optB86b-vdW gives Sn5Te6 [R-3m] a mass per unit volume of 6.41 g/cm³, a ΔE vs. competing phases of 14 meV per atom and an electronic DOS g(EF) of 0.57 per eV per atom.
DFT-r2SCAN predicts that Sn2 Tb1 Zn1 [P4/nmm] has a bulk elastic modulus of 68 GPa.
DFT-r2SCAN gives ordered Zr0.2Ti0.8C [R-3m] (no spin) an E_form of -0.94 eV per atom.
phonons at Γ and the response to a field (r2SCAN+rVV10) predicts that InAsSe [Pnma] has an ε_static as supplied to AMSET of 12.6 and an effective polar-optical-phonon (POP) energy of 22 meV.
DFT-HSE06 predicts that ordered Sc0.5Ga0.5N [Pna21] has a calculated minimum direct band gap of 4.53 eV and a calculated electronic band gap Eg with SOC included of 4.52 eV.
DFT-r2SCAN predicts that Sc11Os4 [Fm-3m] has a bulk elastic modulus of 107 GPa.
DFT-r2SCAN predicts that Hg1 P4 Si2 Zn1 [I-4] has a r2SCAN phonon thermal conductivity in the a direction at 300 K from Boltzmann transport theory of 8.84 W m⁻¹ K⁻¹, a b-axis κl at T = 300 K obtained by solving the BTE with the r²SCAN functional of 8.84 W m⁻¹ K⁻¹, a lattice thermal conductivity along [001] at 300 K obtained by solving the BTE with r2SCAN force constants of 7.92 W m⁻¹ K⁻¹, a Λ at κ_cum/κL = 0.5 (r2SCAN phonon BTE, 300 K) of 489.6 nm, an average lattice thermal conductivity κL at 300 K without isotope scattering (Boltzmann transport equation, r2SCAN) of 8.72 W m⁻¹ K⁻¹ and a τ_4ph⁻¹/τ_tot⁻¹ for heat-carrying modes (r2SCAN-BTE, T = 300 K) of 15.0 %.
DFT-r2SCAN predicts that half-Heusler MgNiSb has a min. plasma freq. over all directions of 5.92 eV, a plasma frequency maximized over polarization directions of 5.92 eV, an intraband plasma frequency for a-axis polarisation of 5.92 eV, an unscreened plasma frequency along b of 5.92 eV, an unscreened plasma frequency along c of 5.92 eV and an rms group velocity of electrons at the Fermi energy of 7.22 10⁵ m/s.